r2SCAN meta-GGA predicts that Ti5Sn3As (P63/mcm) has a mean Bader effective charge QB of Ti of 1.12 e, a mean Bader effective charge QB of Sn of -1.43 e and a mean Bader effective charge QB of As of -1.31 e. r2SCAN meta-GGA gives NiRhSn₂ (P3̄m1, #164) a mean Bader effective charge QB of Ni of -0.37 e, a mean Bader effective charge QB of Rh of -0.76 e and a mean Bader effective charge QB of Sn of 0.56 e. r2SCAN+rVV10 predicts that Cs₄ZnSb₂ (R3̄m, #166) has a mean Bader effective charge QB of Cs of 0.70 e, a mean Bader effective charge QB of Zn of -0.11 e and a mean Bader effective charge QB of Sb of -1.35 e. r2SCAN meta-GGA predicts that IrCu₄Zn (Cmmm, #65) has a mean Bader effective charge QB of Ir of -0.75 e, a mean Bader effective charge QB of Cu of 0.07 e and a mean Bader effective charge QB of Zn of 0.47 e. r2SCAN meta-GGA gives VRhIr₆ (P4/mmm, #123) a mean Bader effective charge QB of V of 1.40 e, a mean Bader effective charge QB of Rh of 0.15 e and a mean Bader effective charge QB of Ir of -0.26 e. r2SCAN meta-GGA predicts that Mg₂Zr₃TaN₆ (C2/m, #12) has a mean Bader effective charge QB of Mg of 1.73 e, a mean Bader effective charge QB of Zr of 2.08 e, a mean Bader effective charge QB of Ta of 2.27 e and a mean Bader effective charge QB of N of -1.99 e. r2SCAN+U predicts that LaYNpO₆ (P3̄1c, #163) has a mean Bader effective charge QB of La of 2.26 e, a mean Bader effective charge QB of Y of 2.23 e, a mean Bader effective charge QB of Np of 2.80 e and a mean Bader effective charge QB of O of -1.22 e. r2SCAN meta-GGA predicts that Ti₃Si (I4/mmm, #139) has a mean Bader effective charge QB of Ti of 0.61 e and a mean Bader effective charge QB of Si of -1.84 e. r2SCAN meta-GGA predicts that Ba3GeO5 (R3m) has a mean Bader effective charge QB of Ba of 1.56 e, a mean Bader effective charge QB of Ge of 2.38 e and a mean Bader effective charge QB of O of -1.41 e. r2SCAN meta-GGA predicts that CaHoCuSe3 (Cmcm) has a mean Bader effective charge QB of Ca of 1.53 e, a mean Bader effective charge QB of Ho of 1.87 e, a mean Bader effective charge QB of Cu of 0.27 e and a mean Bader effective charge QB of Se of -1.22 e. r2SCAN meta-GGA gives BaPtAl9 (P63/mmc) a mean Bader effective charge QB of Ba of 1.12 e, a mean Bader effective charge QB of Pt of -4.75 e and a mean Bader effective charge QB of Al of 0.40 e. r2SCAN meta-GGA gives Hf₄FeP (P4/mcc, #124) a mean Bader effective charge QB of Hf of 0.81 e, a mean Bader effective charge QB of Fe of -1.59 e and a mean Bader effective charge QB of P of -1.65 e. r2SCAN meta-GGA gives PtAu₅Zn₈ (I4̄, #82) a mean Bader effective charge QB of Pt of -1.05 e, a mean Bader effective charge QB of Au of -0.67 e and a mean Bader effective charge QB of Zn of 0.55 e. r2SCAN+U predicts that AgNi(O2)2 (P-1) has a mean Bader effective charge QB of Ag of 0.95 e, a mean Bader effective charge QB of Ni of 1.35 e and a mean Bader effective charge QB of O of -0.57 e. r2SCAN+U gives CsKWF6 (P-31c) a mean Bader effective charge QB of Cs of 0.95 e, a mean Bader effective charge QB of K of 0.91 e, a mean Bader effective charge QB of W of 2.73 e and a mean Bader effective charge QB of F of -0.77 e. r2SCAN meta-GGA gives Y₂Co₃Ge₅ (Ibam, #72) a mean Bader effective charge QB of Y of 1.70 e, a mean Bader effective charge QB of Co of -0.42 e and a mean Bader effective charge QB of Ge of -0.43 e.